r²SCANh predicts that Hf3MoN6 (space group Ia-3, No. 206) has an energy of formation of -1.4 eV/atom.
r²SCAN+U predicts that Ni3O5Zr (space group Pc, No. 7) has a density of 6.18 g/cm³ and an energy above competing phases of 38 meV/atom.
r²SCAN predicts that AlCa2F13Li9N (space group I4mm, No. 107) has a Young's modulus of 140 GPa.
r²SCAN gives Na3O2Rh (space group Ibam, No. 72) (remark: the magnetic order is undecided) a largest atomic moment of 0.80 μB, a magnetisation of 0.00 T, a size of the spin polarisation at Fermi level of 0.00 % and a lead of parallel spins over the best other order of -2 meV per magnetic atom.
r²SCAN predicts that Sr2MgAlN3 (space group Pc) has a volume of 19 Å³/atom.
r²SCAN predicts that Co6ZnAl (space group P4/mmm) has a bulk modulus of 181 GPa.
r²SCAN+rVV10 gives AlNb2ScTe6 (space group P3m1, No. 156) an energy of formation of -0.7 eV/atom.
r²SCAN+U gives Fe2V2O7 (space group Fdd2) a volume of 13 Å³/atom.
r²SCAN predicts that CeFe9Y2 (space group R-3m, No. 166) has a shear modulus of 43 GPa and a Young's modulus of 114 GPa.
r²SCAN predicts that FeMnSi5 (space group Cmcm, No. 63) has a density of 4.57 g/cm³, an energy above competing phases of 80 meV/atom, a cohesive energy of 4.61 eV/atom and a states at Fermi level of 0.28 per eV per atom.
HSE gives CuLa4O7 (space group C2/m, No. 12) a calculated least direct gap of 3.36 eV, a density of 6.69 g/cm³ and an energy above competing phases of 9 meV/atom.
r²SCANh predicts that AgO6SbTe (space group Imma, No. 74) has a calculated least direct gap of 1.65 eV, a calculated band gap with spin-orbit coupling of 1.52 eV, a density of 5.76 g/cm³ and an energy above competing phases of 8 meV/atom.